Task: estimate the r2SCAN meta-GGA result for MnFeGa in Pnma.
Answer: longitudinal sound speed in the polycrystalline material 5.384 km s⁻¹, transverse wave speed c_T in a polycrystalline solid 3.055 km s⁻¹ and Debye temperature from elastic constants 427.9 K

Q: What does MACE-MPA-0 (machine-learned potential) give for Co2O3 in Ia-3?
A: The longitudinal sound speed in the polycrystalline material is 5.524 km s⁻¹, the transverse wave speed c_T in a polycrystalline solid is 2.958 km s⁻¹ and the Debye temperature from elastic constants is 457.8 K.

Task: estimate the MACE-MPA-0 (machine-learned potential) result for HfFeRhIn in F-43m.
Answer: longitudinal sound speed in the polycrystalline material 4.548 km s⁻¹, transverse wave speed c_T in a polycrystalline solid 2.425 km s⁻¹ and Debye temperature from elastic constants 318.0 K

Q: What does PET-MAD-S 1.6 (machine-learned potential) give for Cs3PoF in Pm-3m?
A: The longitudinal sound speed in the polycrystalline material is 2.498 km s⁻¹, the transverse wave speed c_T in a polycrystalline solid is 1.526 km s⁻¹ and the Debye temperature from elastic constants is 146.5 K.